Calculated properties

## otherwise clean Ge(001)-2×1 having one Sn atom as dimer partner of the first atom, reaction Cl* + H* → HCl(g) (recombinative desorption) at neighbouring atoms of two dimers in one row (Ge-Cl and Ge-H), 2.56 nm² surface cell
r2SCAN+rVV10 results
remark: not checked against measurements
reaction energy (to the separated products): 1.82 eV
reaction energy (to the adsorbed products, before desorption): 1.41 eV
desorption energy of the gaseous product: 0.41 eV